[r2SCAN] Ho7Rh3 (P6_3mc, #186): imaginary part of the interband dielectric function at 0.5 eV = 97, imaginary part of the interband dielectric function at 0.75 eV = 59, imaginary part of the interband dielectric function at 1 eV = 34, imaginary part of the interband dielectric function at 1.25 eV = 30, imaginary part of the interband dielectric function at 1.5 eV = 26, imaginary part of the interband dielectric function at 2 eV = 17
[r2SCAN] Sc4MgAg3 (Pmmm, #47): imaginary part of the interband dielectric function at 3 eV = 8.1, imaginary part of the interband dielectric function at 5 eV = 6.1
[r2SCAN] Pd8In2As (Immm, #71): imaginary part of the interband dielectric function at 3 eV = 9.5, imaginary part of the interband dielectric function at 5 eV = 5.5
[r2SCAN+rVV10] Ba2LaTe3 (P-3m1): imaginary part of the interband dielectric function at 0.5 eV = 17, imaginary part of the interband dielectric function at 0.75 eV = 7.6, imaginary part of the interband dielectric function at 1 eV = 2.0, imaginary part of the interband dielectric function at 1.25 eV = 2.1, imaginary part of the interband dielectric function at 1.5 eV = 3.1, imaginary part of the interband dielectric function at 2 eV = 0.28
[r2SCAN+rVV10] Ni3Bi2 (P-3m1): imaginary part of the interband dielectric function at 3 eV = 10, imaginary part of the interband dielectric function at 5 eV = 6.2
[r2SCAN] BaMo6Se8 (R-3, #148): imaginary part of the interband dielectric function at 0.5 eV = 3.9, imaginary part of the interband dielectric function at 0.75 eV = 7.9, imaginary part of the interband dielectric function at 1 eV = 5.7, imaginary part of the interband dielectric function at 1.25 eV = 2.5, imaginary part of the interband dielectric function at 1.5 eV = 2.4, imaginary part of the interband dielectric function at 2 eV = 4.3
[r2SCAN+rVV10] InGa2Te4 (P-42m, #111): imaginary part of the interband dielectric function at 0.5 eV = 3.2, imaginary part of the interband dielectric function at 0.75 eV = 7.5, imaginary part of the interband dielectric function at 1 eV = 1.3, imaginary part of the interband dielectric function at 1.25 eV = 4.2, imaginary part of the interband dielectric function at 1.5 eV = 2.1, imaginary part of the interband dielectric function at 2 eV = 2.4
[r2SCAN] HfCu2 (P6/mmm): imaginary part of the interband dielectric function at 3 eV = 11, imaginary part of the interband dielectric function at 5 eV = 5.6
[r2SCAN] TaNbP (Pnma, #62): imaginary part of the interband dielectric function at 0.5 eV = 105, imaginary part of the interband dielectric function at 0.75 eV = 64, imaginary part of the interband dielectric function at 1 eV = 53, imaginary part of the interband dielectric function at 1.25 eV = 35, imaginary part of the interband dielectric function at 1.5 eV = 25, imaginary part of the interband dielectric function at 2 eV = 22
[r2SCAN] LaMg2Pd9 (P4/mmm): imaginary part of the interband dielectric function at 0.5 eV = 54, imaginary part of the interband dielectric function at 0.75 eV = 32, imaginary part of the interband dielectric function at 1 eV = 27, imaginary part of the interband dielectric function at 1.25 eV = 20, imaginary part of the interband dielectric function at 1.5 eV = 20, imaginary part of the interband dielectric function at 2 eV = 17
[r2SCAN] inverse Heusler Fe2RuSi: imaginary part of the interband dielectric function at 3 eV = 14, imaginary part of the interband dielectric function at 5 eV = 9.0
[r2SCAN] SrAgO2 (P4/mmm, #123): imaginary part of the interband dielectric function at 3 eV = 1.4, imaginary part of the interband dielectric function at 5 eV = 2.6
[r2SCAN] Cu2AgAu8 (Cmmm, #65): imaginary part of the interband dielectric function at 3 eV = 7.9, imaginary part of the interband dielectric function at 5 eV = 4.4
[r2SCAN] Ag2Zn5Ga4 (C2/m, #12): imaginary part of the interband dielectric function at 3 eV = 10, imaginary part of the interband dielectric function at 5 eV = 2.3
[r2SCAN] SrLa7 (Fm-3m, #225): imaginary part of the interband dielectric function at 3 eV = 6.3, imaginary part of the interband dielectric function at 5 eV = 2.4
[r2SCAN] SrIr2As2 (I4/mmm): imaginary part of the interband dielectric function at 3 eV = 11, imaginary part of the interband dielectric function at 5 eV = 8.2